Computed values

Crystal & Case & Functional & Remark & Result \\
\hline
α-cristobalite SiO2(101) with 4.9 single silanols per nm² & loss peak (mostly the O-H stretch of weakly hydrogen-bonded OH bonded to Si; the lower in wavenumber of 2 such) in the infrared difference spectrum (after less before, reacting groups only, field normal to the surface, 20 cm-1 line width) of the step O-H* + SiPh(OMe)3 → O-SiPh(OMe)2* + MeOH, 1.6 nm² cell & r2SCAN+rVV10 & not checked against measurements; the product may have lower forms & integrated IR intensity of a single line as high as the loss peak, per cell 37 km/mol \\
adsorbate-free Ru(0001) & loss peak (mostly the rock of CH3 bonded to N) in the infrared difference spectrum (after less before, reacting groups only, field normal to the surface, 20 cm-1 line width) of the step NMe2* → MeN=CH2* + H* (earlier: NMe2 is adsorbed alone), cell area 1.0 nm² & r2SCAN+rVV10 & such values missed their lab check in r2SCAN+rVV10; the product may have lower forms & harmonic frequency 1207 cm⁻¹ \\